Simulation summary

rVV10 gives Ni2Al2Se5 (space group P-3m1) (remark: not the ground state; doubtful) a density of states within about 0.2 eV of the Fermi level of 0.463 states/eV per atom, a shear modulus (Hill average) of 20.78 GPa, a Young's modulus (Hill average) of 54.01 GPa, an elastic constant C11 of 102.5 GPa, an elastic constant C12 of 34.54 GPa and an elastic constant C13 of 20.82 GPa.
r2SCAN+D4 predicts that a P_S center in LiLuS2 (space group R-3m) (substituted fraction x = 1/14) has a net spin moment of the cell of 1 μB and a largest spin moment on one atom of 0.506 μB.
DFT (PBEsol) predicts that a v_Ca^{0} center in Ca2AgIn8 (space group P4/mmm) (33-atom supercell, elemental reference states) has a formation energy of 1.84 eV.
r2SCAN+SOC predicts that MoAl (space group P4/nmm) has a density of states within about 0.4 eV of the Fermi level of 0.484 states/eV per atom.